{"compound": "a free-standing (112) film of 3 cation layers cut from tetragonal (P42/nmc) ZrO2", "system": "indexed on a 3.6 × 3.6 × 5.2 Å cell, bare, held to its symmetry", "method": "LDA on r2SCAN+rVV10 geometries", "remark": "not checked against measurements; keeps its phase only while its symmetry is held", "surface energy (mean of both faces) [J/m2]": 1.96, "E − E(bulk monoclinic P21/c) [meV per cation]": 1565.0, "abs(E_vac(top face) − E_vac(bottom face)) [eV]": 0.00}
{"compound": "polar orthorhombic (Pca21) ZrO2 with Ge on 9.38% of the cation sites", "system": "stress-free, one quasi-random Zr29Ge3O64 cell", "method": "r2SCAN", "remark": "not checked against measurements; the polar phase is strongly distorted", "a-axis lattice constant [Å]": 5.331, "b-axis lattice parameter [Å]": 5.035, "lattice constant c [Å]": 5.079}